Simulation summary

Compound; Space group; Case; Theory; Remark; Result; observed
Ga4AlP4As; I-4m2; -; HSE06; -; energy of formation -0.54 eV/atom; -
KRb3Ag4Se4; I4mm; +3.6% shear strain between [001] and [110]; r²SCANh; -; calculated band gap 1.49 eV; -
Bi5SbO8S; P1; -; PBEsol; -; volume 17.8 Å³/atom; -
Mg6NiPtPd4; I4/mmm; +1.6% uniaxial strain along [001], other dimensions held; r2SCAN; without LO-TO splitting; top optical phonon 323 cm-1; -
MoNi5; Cmmm; -; r2SCAN; -; "lattice constant a 3.566 Å; lattice constant b 10.54 Å; lattice constant c 3.577 Å; density 9.621 g/cm³; mean distance to the nearest neighbour 2.483 Å; shortest distance from Mo to its first shell of neighbours 2.483 Å"; -
CsRbLi4As2; Pmm2; -; PBEsol; -; volume 25.6 Å³/atom; -
BaSr2CaTe4; P2/m; -; HSE06; -; calculated smallest direct gap 2.377 eV; -
TmBi2O4I; P4/mmm; -; HSEsol; -; net moment 0.25 μB/atom; -
ordered LaZn1.5Cd0.5; P-6m2; -; PET-OMat-S (machine-learned potential); -; elastic Debye temperature 197.4 K; -
Al6N2P2SbAs; P1; -; r2SCAN; -; "density 3.468 g/cm³; mean distance to the nearest neighbour 2.098 Å; lattice constant a 6.348 Å; lattice constant b 6.351 Å; lattice constant c 6.458 Å; mean distance from Sb to its 4 nearest neighbours 2.575 Å"; -
SrCaNCl; P63mc; -; r2SCAN; -; volume 21.0 Å³/atom; -
RbCuSe; P-6m2; -; PBEsol; -; "elastic constant C44 16.17 GPa; Poisson's ratio (Hill average) 0.252; longitudinal speed of sound in a polycrystal 3.749 km/s; transverse speed of sound in a polycrystal 2.159 km/s; elastic Debye temperature 242.8 K"; -
Rh2CdPb3; Fmmm; -; HSE06; -; calculated band gap 0.00 eV; -
CsLu2F7; Cmmm; -; r2SCAN; -; highest zone-centre vibration of the computed cell 503.7 cm⁻¹; -
VCrC; P3m1; -; HSE12; -; "density of states within about 0.2 eV of the Fermi level 0.341 states/eV per atom; mean Fermi velocity 5.535 10⁵ m/s"; -
DyIrSi3; I4mm; +1% uniaxial strain along [100]; HSE06; -; calculated band gap 0.00 eV; -
BeSe; P4/nmm; -; r²SCAN+D3(BJ); -; calculated smallest direct gap 3.163 eV; BeSe (zincblende, F-43m): smallest direct gap = 5.5 eV (direct gap at zone centre)
MgCdZn5Se7; R3m; -; HSE06; -; volume 24.4 Å³/atom; -
ZnInGaZrN4; Pm; -; optB88-vdW; -; hole mass (harmonic mean over directions) 0.296 m_e; -
PdAlTe4; C2/m; -; PET-OMAD-S (machine-learned potential); without LO-TO splitting; top optical phonon 262 cm-1; -
MoCuAl; Fmmm; -; HSE06; -; calculated band gap 0.00 eV; -
SnCdS2; P3m1; on the lattice of SnHgS2; mTASK; doubtful; mean Fermi velocity 3.455 10⁵ m/s; -
Mg2CdZnTe4; P-4m2; at 1.5 GPa; rMS-RPBEl; -; calculated band gap 1.85 eV; -
SrScGa; P4/nmm; -; PBEsol; -; lowest optical phonon at the zone centre (negative if imaginary) 79.22 cm⁻¹; -